Cu$_{2}$Ni$_{3}$Ir (No. 164)
functional: PET-OMat-S (machine-learned potential)
bulk modulus B$_{0}$: 195 GPa

ordered Hf$_{3}$Sn$_{0.5}$Si$_{0.5}$ (No. 200)
functional: PBEsol
bulk modulus B$_{0}$: 122 GPa

CrLaH$_{6}$ (No. 166)
functional: PBEsol
bulk modulus B$_{0}$: 58 GPa

ordered HfBr$_{2.5}$Cl$_{0.5}$ (No. 38)
functional: r²SCAN+D3(BJ)
bulk modulus B$_{0}$: 14 GPa

In2Ga3Sb5 (Cm)
functional: PET-OMat-S (machine-learned potential)
bulk modulus B$_{0}$: 40 GPa

SnMg$_{2}$S$_{4}$ (No. 121)
functional: PBEsol
bulk modulus B$_{0}$: 28 GPa

Cs2CdF4 (I4/mmm), on the lattice of Cs2MnF4
functional: MACE-MPA-0 (machine-learned potential)
bulk modulus B$_{0}$: 42 GPa

Sc$_{3}$Ra$_{2}$BaSi$_{3}$H$_{3}$ (No. 146)
functional: r2SCAN
bulk modulus B$_{0}$: 38 GPa